Computed values

According to ωB97M-V//ωB97X-D3(BJ), the gas-phase dissociative ionization e⁻ + FeCp(SiH3)(CO) → FeCp(SiH3) + CO⁺ + 2 e⁻ (remark: not checked against measurements) has a thermodynamic energy threshold E_thr at 0 K of 15.04 eV.

According to DFT (r2SCAN), the complex formed by silicon replacing hafnium and a missing oxygen atom in Hf1 O2 (Pca21) (in its lowest form at each charge) (remark: its two charges lie on unlike sites or axes; not checked against measurements) has a (+/2+) defect level above the top of the valence band of 3.21 eV, a pressure coefficient of the (+2/+1) transition level relative to the valence band maximum of -45 meV/GPa and a pressure coefficient of the energy separation from the (+2/+1) level up to the CBM of 56 meV/GPa.

At the RPBE ΔSCF on r²SCAN+rVV10 geometries level, an N atom (bonded to 2 C, and to Cu of the surface) of intact adsorbed imidazole on clean Cu(111) (coverage 1.14 per nm²) (remark: not checked against measurements; the hole is probably overscreened in this small cell) shows a core-level N 1s binding-energy shift (relative to N bonded to 2 C in gaseous imidazole, after adding the adsorbate-free surface's work function) of 0.01 eV.

According to HSE06-D3(BJ) on r²SCAN+rVV10 geometries, an antiparallel bilayer of HfS2 on ZrS2 sliding from AbC AcB to AbC BaC stacking (sites lettered from the bottom, anions in capitals, strained to a common lattice) (remark: not checked against measurements) has an electrostatic potential step change (top − bottom, in vacuum) of -46.7 mV and an out-of-plane 2D switchable polarisation (magnitude of ΔPz/2) of 0.207 pC/m.